Calculated properties

Formula; System; Theory; Remark; Forward barrier E_a,fwd, referenced to the adsorbed reactant [eV]
N(CH3)2 ligand loss, Al(N(CH3)2)2(C5H4Et)(ads) → Al(N(CH3)2)(C5H4Et)(ads) + N(CH3)2(ads), on the mixed Al/Ir-terminated IrAl(110) surface; -; rev-vdW-DF2; "this method missed its lab check; an adsorbate's ring lies on the surface, and has nearly left its metal"; 1.09
elementary step HI_ad → H_ad + I_ad on the Ir(111) surface in the presence of 7.8 coadsorbed CO per nm²; slab area 1.03 × 10⁻¹⁴ cm² per cell; RPBE//rev-vdW-DF2; "the layer rearranges into a higher form than its reference, and a lower one may exist; an adsorbed state may be short-lived; the saddle is mainly another motion than the bond's breaking; the reactant is unbound in this method, so this means little"; 0.15
the reaction MoOI* → MoO* + I* on Si-terminated Mo5Si3(110); -; RPBE//rev-vdW-DF2; -; 1.18
MoO2Br2* dissociation to MoO2Br* + Br* on B/Mo(110) with 23.2 B atoms/nm²; slab area 1.12 × 10⁻¹⁴ cm² per cell; rev-vdW-DF2; "this method missed its lab check on clean surfaces' barriers; a ligand has nearly left the adsorbed molecule; the saddle has no imaginary mode on a rigid slab"; 0.04